RuTe2 in #205, (001) surface plane, 6.4 Å film by DFT-PBEsol -> electron affinity 4.48 eV
ZrAl in #123 by DFT (LDA) (remark: doubtful: it includes the strain energy of another functional's geometry) -> enthalpy of mixing ΔH_mix with respect to pure Fm-3m zirconium and Fm-3m aluminum -471.8 meV per atom
Ti2NbMoN4 in #164, neutral nitrogen vacancy defect (Vac_N) (next to 3 Nb and 3 Ti), 32-atom cell by DFT-PBEsol -> average DOS within approximately ±0.4 eV of the Fermi level 0.581 states/eV per atom
Bi2SSeTe in #160, sheet, 1 layer by PBE+D3(BJ) -> ΔHf -0.30 eV per atom
SiGe2N4 in #11, (010) surface plane, 7.6 Å film by optB86b-vdW -> electron affinity 5.16 eV
MnSbS3 in #148, neutral sulfur-on-antimony antisite defect (S_Sb), 30-atom cell by DFT-PBEsol -> total spin moment per cell 1 Bohr magnetons, largest local magnetic moment (spin contribution) 2.847 Bohr magnetons
PtSi, (100) film, about 11 Å thick by PW91 -> theoretical band gap Eg 0.00 eV
As2Se3, sheet by LAK -> valence band maximum below the vacuum level 5.43 eV